1. YSc2InN4 [I-4m2], (100) surface, 7.0 Å film: PBE surface energy 0.92 J/m²
2. fcc cobalt metal (111) surface, 22.0 Å thick film: CHGNet 0.3.0 (machine-learned potential) surface energy 1.34 J/m²; vs expt.: Co (Fm-3m): mean surface energy = 2.282 J/m² (high temperature, near melting point)
3. Ge2PdPt (010) surface [Pmn21], 5.8 Å thick film: PBEsol (remark: doubtful: it includes the strain energy of another functional's geometry) surface energy 1.55 J/m²
4. Co4NiPt2 (100) surface [C2/m], 8.5 Å thick film: optB88-vdW (remark: doubtful: it includes the strain energy of another functional's geometry) surface energy 2.40 J/m²
5. CsCl-type cobalt monoaluminide (110) surface, 8.1 Å thick film: LDA (remark: doubtful: it includes the strain energy of another functional's geometry) surface energy 2.72 J/m²
6. chalcopyrite As2BeSi (110) surface, 3.8 Å thick film: PBEsol surface energy 0.82 J/m²
7. HfO4Sn (010) surface [Cmmm], 13.6 Å thick film: PBE (remark: doubtful: it includes the strain energy of another functional's geometry) surface energy 1.10 J/m²
8. gamma-NOTa (001) surface, 19.2 Å thick film: SevenNet-0 (machine-learned potential) surface energy 1.06 J/m²
9. eta-N3Ta2 (100) surface [Pnma], 8.2 Å thick film: PBEsol surface energy 2.13 J/m²
10. LiTi2O4 [Imm2], (010) surface, 8.0 Å film: PBEsol surface energy 0.76 J/m²
11. δ-titanium mononitride (001) surface, 8.4 Å thick film: r²SCAN (remark: doubtful: it includes the strain energy of another functional's geometry) surface energy 1.49 J/m²
12. beta-MoGe2 [I4/mmm], (001) surface, 16.4 Å film: PBE (remark: doubtful: it includes the strain energy of another functional's geometry) surface energy 1.38 J/m²
13. GeO4Si (110) surface [C2221], 10.0 Å thick film: PBE (remark: doubtful: it includes the strain energy of another functional's geometry) surface energy 1.11 J/m²
14. nickel (Ni) [Fm-3m], (110) facet, 11.0 Å thick film: EAM (force field) surface energy 1.72 J/m²; vs expt.: Ni (Fm-3m): mean surface energy = 1.94 J/m² (at melting point, in vacuum, zero creep)
15. sphalerite zinc(II) selenide (110) surface, 4.0 Å thick film: PBEsol surface energy 0.35 J/m²; vs expt.: surface energy = 0.6 J/m² ((110) face, fracture energy, fracture experiments)
16. C2MoSi (11-20) surface [P63mc], 7.8 Å thick film: PBE surface energy 1.82 J/m²